First-principles data

compound  system  functional  remark  core-level N 1s binding-energy shift (relative to the same atom without the defect) [eV]
Si4O5N2 on Si(001)  N atom (bonded to 3 Si at 1.70 to 1.74 Å; 2.4 Å from the defect's centre; 2.1 Å into the amorphous Si4O5N2 from the interface) at a Si dangling bond (backed by two N and one O) with added Cl (charge 0; 2.3 Å into the amorphous Si4O5N2 from the interface) in a stack  r²SCAN ΔSCF on HSE06 geometries  atoms' shifts narrowly missed their lab check; one small model of the interface  0.16